MgSnP2O8 in C2/m, monoclinic | DFT (PBEsol) | formation energy from the elements -2.3 eV per atom